First-principles data

F₆Mg₂V (P4₂/mnm, No. 136) / r2SCAN+U / nearest-neighbour bond length d(Mg–F): 1.99 Å / nearest-neighbour bond length d(V–F): 2.07 Å
Y2MoO3(SeO3)3 (P-1) / r2SCAN meta-GGA / nearest-neighbour bond length d(Se–O): 1.67 Å / nearest-neighbour bond length d(Mo–O): 1.74 Å / nearest-neighbour bond length d(Y–O): 2.30 Å